First-principles data

## chalcopyrite SnMgP₂
DFT (r2SCAN) results
density: 3.412 g/cm³
mean distance to the nearest neighbour: 2.525 Å
lattice constant a: 5.893 Å
lattice constant c: 11.49 Å
mean distance from Sn to its 4 nearest neighbours: 2.519 Å

## RuTi₅ (space group Cmmm)
DFT (r2SCAN) results
density: 5.798 g/cm³
mean distance to the nearest neighbour: 2.658 Å
lattice constant a: 4.524 Å
lattice constant b: 13.94 Å
lattice constant c: 3.092 Å
mean distance from the Ti site to its first shell of neighbours: 2.959 Å

## WNb₃Ta₂ (space group Cm)
DFT (r2SCAN) results
density: 12.95 g/cm³
mean distance to the nearest neighbour: 2.807 Å
lattice constant a: 10.37 Å
lattice constant b: 3.259 Å
lattice constant c: 6.579 Å
β of the conventional cell: 108.1 °

## Mg2LaTaO6 (space group R-3)
DFT (r2SCAN) results
density: 5.998 g/cm³
mean distance to the nearest neighbour: 2.044 Å
lattice constant a: 5.578 Å
lattice constant c: 14.32 Å
mean distance from the Mg site to its 6 nearest neighbours: 2.165 Å

## Y3ZnIn2Al3 (space group P-62m)
DFT (r2SCAN) results
density: 5.339 g/cm³
mean distance to the nearest neighbour: 2.823 Å
lattice constant a: 7.283 Å
lattice constant c: 4.351 Å
mean distance from the Zn site to its 9 nearest neighbours: 2.797 Å

## CaCoF6 (space group R-3m)
DFT (r2SCAN) results
density: 3.784 g/cm³
mean distance to the nearest neighbour: 1.928 Å
lattice constant a: 6.925 Å
lattice constant c: 6.751 Å
mean distance from the Ca site to its 12 nearest neighbours: 2.613 Å

## Al₃In₅N₈ (space group Cm)
hybrid DFT (HSE06) results
density: 5.957 g/cm³
mean distance to the nearest neighbour: 1.984 Å
lattice constant a: 22.01 Å
lattice constant b: 3.344 Å
lattice constant c: 5.833 Å
β of the conventional cell: 95.06 °

## gahnite (zinc aluminate), -2% (110) biaxial strain
DFT (r2SCAN) results
density: 4.742 g/cm³
mean distance to the nearest neighbour: 1.893 Å
shortest distance from Al to its first shell of neighbours: 1.884 Å
longest distance from Al to its first shell of neighbours: 1.911 Å
strain normal to the (110) plane: 1.411 %
measured: unstrained ZnAl2O4 (gahnite, Fd-3m): density 4.55 g/cm³